According to RPBE on r²SCAN geometries, substitutional Sn on the Ti site in amorphous TiB₂ (averaged over sites) (remark: not checked against measurements; a learned potential made the glass; other atoms move most in some hops; some hops end in hardly any well; some hops differ from the host atom's; sites were chosen for an easy hop of the host's atom) has an activation energy of the vacancy hop relative to that of Ti itself (difference in barriers minus vacancy binding) of -1.15 eV.

At the RPBE on r²SCAN geometries level, substitutional Cu on the Ti site in amorphous TiSi (averaged over sites) (remark: not checked against measurements; a learned potential made the glass; other atoms move most in some hops; some hops differ from the host atom's; sites were chosen for an easy hop of the host's atom) shows an activation energy of the vacancy hop relative to that of Ti itself (difference in barriers minus vacancy binding) of -0.52 eV.

At the PBEsol on r²SCAN geometries level, substitutional Zn on the Ti site in amorphous Ru₅₀Ti₅₀ (averaged over sites) (remark: the same calculation in r2SCAN missed its lab check; a learned potential made the glass; only 1 site gave a value; sites were chosen for an easy hop of the host's atom) shows an activation energy of the vacancy hop relative to that of Ti itself (difference in barriers minus vacancy binding) of -0.03 eV.